DFT results

| crystal | symmetry | functional | remark | result | measured |
|---|---|---|---|---|---|
| ZnRu2Hf | P4/mmm, No. 123 | r²SCAN | - | mean atoms-in-molecules (AIM) basin volume for Hf 12.4 Å3; mean atoms-in-molecules (AIM) basin volume for Ru 18.3 Å3; mean atoms-in-molecules (AIM) basin volume for Zn 11.6 Å3 | - |
| Al23Ni6Yb4 | C2/m, No. 12 | r²SCAN | - | electronic density of states N(EF) with SO coupling 0.57 per eV per atom | - |
| aluminium oxide | C2/c, No. 15 | r2SCAN shifted to the HSE06 gap | - | principal index of refraction at λ = 589 nm with vibration direction 31° from c 1.69; refractive index at 589 nm for light polarized along b 1.70; refractive index n at 49° from [100] (λ = 589 nm) 1.70 | Al2O3 (sapphire, R-3c): refractive index = 1.677 (single crystal, at 4000 nm, in the basal plane, 298 K) |
| Sn4Sr3Sb | I4/mcm, No. 140 | r²SCAN | - | lightness in the CIE L*a*b* color space 77; CIE a* 1; b* value 4; CIELAB chroma C* 4 | - |
| Rb2O2F6 | P1, No. 1 | HSE | - | calculated energy band gap 2.85 eV | - |
| SnAg2CaS4 | I-42m, No. 121 | r2SCAN+rVV10 | - | shortest Sn–S distance 2.40 Å; shortest Ag–S distance 2.54 Å; shortest Ca–S distance 2.75 Å | - |
| FeW5Nb6 | Immm, No. 71 | r²SCAN | - | average net Bader charge per Nb atom 0.70 e; average net Bader charge per W atom -0.73 e; average net Bader charge per Fe atom -0.52 e | - |
| GaCuIrMg3Y3 | P-6, No. 174 | r²SCAN | - | heat of formation -0.50 eV atom⁻¹ | - |
| Al2Au2Y | P4/nmm, No. 129 | r²SCAN | - | stiffness matrix element C11 167 GPa; stiffness matrix element C12 70.2 GPa; stiffness matrix element C13 95.2 GPa; stiffness matrix element C33 164 GPa; stiffness matrix element C44 45.3 GPa; stiffness matrix element C66 34.3 GPa | - |
| Zn6Pt5Mn | Cmmm, No. 65 | r²SCAN | metallic, and in good metals electrons carry most of the heat | K/μ 2.61; longitudinal sound velocity 4.35 km s⁻¹; transverse sound velocity 2.19 km s⁻¹; mean acoustic wave velocity 2.46 km s⁻¹; Debye temperature 302 K; amorphous limit of the lattice thermal conductivity 0.83 W/(m K) | - |
| orthorhombic perovskite bismuth indate | Pna2_1, No. 33 | r²SCAN | - | mean atoms-in-molecules (AIM) basin volume for Bi 18.5 Å3; mean atoms-in-molecules (AIM) basin volume for In 11.8 Å3; mean atoms-in-molecules (AIM) basin volume for O 13.5 Å3 | - |
| Zn2MnBa2As2O2 | I4/mmm, No. 139 | r²SCAN | - | highest As NQR frequency 3.81 MHz; Vzz at the O nucleus 4.89 ×10²¹ V/m²; oxygen electric field gradient (EFG) asymmetry parameter 0.66; absolute value of eQV_zz/h at the oxygen nucleus 3.03 MHz; highest O NQR frequency 0.847 MHz | - |